Calculated properties

r²SCAN predicts that an isolated sheet of CoMoO6Te (P21212) (thickness 1 layer) (remark: not the ground state; doubtful) has an electron effective mass of 1.78 electron masses.
GGA-PBEsol predicts that Sr2CdPAs (Cmc21) has an electron effective mass of 0.12 electron masses.
rVV10 gives a sheet of ScInTe3 (Cmc21) (2 layers) an electron effective mass of 0.28 electron masses.
N12 predicts that Ba$_2$GeO$_2$S$_2$ (P2$_1$/m, no. 11) has an electron effective mass of 0.73 electron masses.
MGGAC gives a nanosheet of STeW (R3m, no. 160) (4 layers) an electron effective mass of 0.68 electron masses.
LDA predicts that IrNaS$_2$ (P-3m1, no. 164) has an electron effective mass of 0.36 electron masses.
r²SCAN+D3(BJ) predicts that a nanosheet of SSb$_2$Te$_2$ (R-3m, no. 166) (1 layer) has an electron effective mass of 0.12 electron masses.
LDA predicts that ordered CuAlS$_{0.5}$Te$_{1.5}$ (C2, no. 5) has an electron effective mass of 0.18 electron masses.
r²SCAN+D3(BJ) predicts that a nanosheet of PS$_4$Sc (P-1, no. 2) (1 layer) has an electron effective mass of 1.22 electron masses.
MS2 predicts that Ge$_3$Mg$_2$O$_8$ (C2/m, no. 12) has an electron effective mass of 0.32 electron masses.
HSEsol gives ordered Al$_{0.75}$Ga$_{0.25}$P$_{0.5}$As$_{0.5}$ (P-1, no. 2) an electron effective mass of 0.27 electron masses.
GGA-PBEsol gives MgCd2ZnTe2S2 (Cmm2) an electron effective mass of 0.12 electron masses.